Computed values

alpha-quartz silica, C on the O site (C_O), charge 0, spin 1, about C1 symmetry, nucleus: O with 2 Si at 1.61 Å, 3.3 Å from the atom with the most spin by hybrid DFT (HSE06) → isotropic ¹⁷O hyperfine constant A_iso -2.72 MHz, electron–nuclear dipolar coupling constant T for ¹⁷O (A∥ = A_iso + 2T) -0.79 MHz, nuclear quadrupole coupling constant of ¹⁷O -5.44 MHz, EFG asymmetry parameter η 0.21, atomic spin population (Voronoi partitioning) 0.012 electrons, local s-channel spin population (PAW-sphere projection) 0.001 electrons
monoclinic hafnia, Co interstitial (Co_i), charge 0, spin 1/2, about C1 symmetry, nucleus: O with 4 Hf at 2.10 to 2.29 Å, 2.89 Å from the atom with the most spin by hybrid DFT (HSE06) → isotropic ¹⁷O hyperfine constant A_iso 12.1 MHz, electron–nuclear dipolar coupling constant T for ¹⁷O (A∥ = A_iso + 2T) 4.95 MHz, nuclear quadrupole coupling constant of ¹⁷O 0.76 MHz, EFG asymmetry parameter η 0.31, atomic spin population (Voronoi partitioning) -0.057 electrons, local s-channel spin population (PAW-sphere projection) -0.001 electrons
alpha-aluminum oxide (space group R-3c), Si on the Al site next to the O vacancy (Si_Al–V_O), charge -2, spin 1/2, about C1 symmetry, nucleus: O with 3 Al at 1.78 to 1.85 Å, 2.37 Å from the atom with the most spin by PBEsol on HSE06 geometries → isotropic ¹⁷O hyperfine constant A_iso -77.3 MHz, electron–nuclear dipolar coupling constant T for ¹⁷O (A∥ = A_iso + 2T) -10.7 MHz, atomic spin population (Voronoi partitioning) 0.083 electrons